A calcium-for-sodium substitution (site 1 of 2) in Na₂InRhO₄ (space group P2/m, #10) (1 in 8) was studied in r2SCAN meta-GGA, where its unit cell dimension a equals 5.542 Å, its b-axis lattice constant equals 3.181 Å, its lattice parameter c equals 5.710 Å, its mean dopant–neighbour distance over the 6 closest atoms equals 2.341 Å and its relative change in mean atomic volume equals 1.706 %.
Within r2SCAN meta-GGA, Mg2Rh3In (space group Cmmm) is found to have a unit cell dimension a of 4.417 Å, a b-axis lattice constant of 13.25 Å, a lattice parameter c of 3.145 Å, a calculated density of 8.521 g cm⁻³, a mean nearest-neighbour (NN) spacing of 2.692 Å and a shortest interatomic distance of 2.682 Å.
Al substituting for Ge (site 2 of 3) in LaPtGe3 (space group P2/m) (16.7% Al) was studied in r2SCAN meta-GGA, where its unit cell dimension a equals 4.303 Å, its b-axis lattice constant equals 4.302 Å, its lattice parameter c equals 11.57 Å, its mean dopant–neighbour distance over the 5 closest atoms equals 2.663 Å and its relative change in mean atomic volume equals 0.202 %.
Within r2SCAN meta-GGA, Y6Si2PTe3 (space group C2/m) is found to have a unit cell dimension a of 18.62 Å, a b-axis lattice constant of 4.201 Å and a lattice parameter c of 8.572 Å.
Within r2SCAN meta-GGA, a ruthenium-for-tantalum substitution in tantalum disilicide (space group P3₁12, #151) (1 in 9) is found to have a unit cell dimension a of 4.739 Å, a lattice parameter c of 6.558 Å, a mean dopant–neighbour distance over the 10 closest atoms of 2.670 Å and a relative change in mean atomic volume of -1.428 %.
Hf₃S₄SeTe (space group Cm, #8) was studied in r²SCAN+D3(BJ), where its unit cell dimension a equals 19.23 Å, its b-axis lattice constant equals 3.704 Å and its lattice parameter c equals 6.222 Å.
Within r2SCAN meta-GGA, MnCo₃Ga₄ (space group P4/mmm, #123) (remark: doubtful) is found to have a unit cell dimension a of 2.887 Å and a lattice parameter c of 11.70 Å.
FeIr₂Rh (space group I4̄m2, #119) was studied in r2SCAN meta-GGA, where its unit cell dimension a equals 3.805 Å, its lattice parameter c equals 7.577 Å, its calculated density equals 16.44 g cm⁻³, its mean nearest-neighbour (NN) spacing equals 2.685 Å and its shortest interatomic distance equals 2.685 Å.
Within r²SCAN+D3(BJ), an arsenic-for-sulfur substitution (site 3 of 4) in TaSn₃S₈ (space group C2/m, #12) (1 in 24) is found to have a unit cell dimension a of 13.44 Å, a b-axis lattice constant of 3.595 Å, a lattice parameter c of 12.84 Å, a mean dopant–neighbour distance over the 3 closest atoms of 2.642 Å and a relative change in mean atomic volume of 0.692 %.
Within DFT (PBEsol), a phosphorus-for-arsenic substitution in InAsS (space group P2₁/m, #11) (1 in 8) is found to have a unit cell dimension a of 3.938 Å, a b-axis lattice constant of 3.818 Å, a lattice parameter c of 8.408 Å, a mean dopant–neighbour distance over the 3 closest atoms of 2.484 Å and a relative change in mean atomic volume of -0.782 %.
Within r2SCAN meta-GGA, In3Ga2P2As3 (space group Imm2) is found to have a unit cell dimension a of 4.121 Å, a b-axis lattice constant of 4.131 Å and a lattice parameter c of 29.41 Å.
Within r2SCAN meta-GGA, LiH₂AsOF₆ (space group Imma, #74) is found to have a unit cell dimension a of 7.408 Å, a b-axis lattice constant of 10.49 Å and a lattice parameter c of 6.132 Å.